DFT results

r2SCAN+D4 gives Zn5S4Te in R3m, #160 (remark: doubtful: it includes the strain energy of another functional's geometry) a heat of formation of -0.9 eV per atom.
hybrid DFT (HSE06) predicts that MgCN2 in R-3m (+1% uniaxial strain along [0001], other dimensions held) has a calculated smallest valence-to-conduction band gap at the same k-point of 5.924 eV, an E_strain of 1.250 meV per atom and a σ_uniaxial (tensile > 0) of 3.919 GPa.
DFT-LDA gives InAlBi2 in P-4m2 (remark: without LO-TO splitting) a highest phonon wavenumber at q = 0 (without LO–TO splitting) of 300 1/cm.
hybrid DFT (HSE06) gives TiRuW2N4 in Amm2, #38 an electronic DOS in a window of about ±0.2 eV centered on the Fermi energy of 0.215 states/eV per atom.
SOGGA gives Ru5Ge in P2/m, #10 (-1% strain applied along the [010] axis) an electronic DOS in a window of about ±0.2 eV centered on the Fermi energy of 1.057 states/eV per atom, an E_strain of 1.103 meV per atom and a σ_uniaxial (tensile > 0) of -2.526 GPa.
DFT (r2SCAN) gives Y6Ag3AuIn2 in I4mm a cell volume per atom of 25 Å³/atom.
GAM gives ScCo3C in Pm-3m, #221 a calculated band gap of 0.0 eV.
DFT (r2SCAN) predicts that ZnHgGe2O6 in R3, #146 has a heat of formation of -1.4 eV per atom.
DFT (r2SCAN) gives SrRhGe3 in I4mm, #107 (at p = 2.5 GPa) (remark: without LO-TO splitting) a highest phonon wavenumber at q = 0 (without LO–TO splitting) of 247 1/cm.
DFT (r2SCAN) gives TiVC in P4/nmm, #129 (lattice parameters set to TiVN values) a (ρλ)_c of 10.30 10⁻¹⁶ Ω m².
r2SCAN+rVV10 gives Ir2PtNi in I-4m2, #119 (lattice parameters set to Ir2CoNi values) a magnetization M of 0.1 μ_B/atom.
DFT (PBEsol) gives fluorite-type LuH2 in Fm-3m an electronic DOS in a window of about ±0.2 eV centered on the Fermi energy of 0.192 states/eV per atom, a Fermi velocity averaged over the Fermi surface of 7.205 10⁵ m/s, a direction-averaged ω_p of 5.129 eV and a (ρλ)_avg over directions of 13.75 10⁻¹⁶ Ω m².